DFT results

At the hybrid DFT (HSE06) level, a substitutional C impurity at the Al site in α-Al2O3 (remark: this charge state isn't settled) shows a minimum C–O interatomic distance in charge state -1 of 1.49 Å and an off-center displacement of C (charge state -1) of 1.43 Å.
According to HSE06 on r2SCAN geometries, ZnSe (space group F-43m) doped with Ga to 1.4×10²¹ cm⁻³ (6.25% substitution of Zn) (periodic array of neutral dopants, at the undoped r2SCAN lattice, no spin-orbit coupling) (remark: not checked against measurements; its carriers are neither clearly free nor bound; the conduction band edge is ill-defined) has a majority-spin energy shift due to doping of the lowest-lying state of the split conduction band bottom of -0.586 eV, a spectral weight carried by the lowest component of the split majority-spin conduction band edge of 70 %, an energy change from undoped to doped crystal for the second-lowest majority-spin sublevel of the conduction band minimum of 0.747 eV and a spectral weight of the second-lowest CBM-derived level (majority spin) of 29 %.